Computed values

formula & symmetry & system & theory & total magnetic moment per atom [Bohr magnetons per atom] \\
\hline
CoMoSi & F-43m & (110) surface plane, 3.9 Å thick layer & DFT-PBEsol & 0.07 \\
Bi$_2$PbSnFe$_{12}$ & P-6m2 & - & DFT-PBEsol & 1.82 \\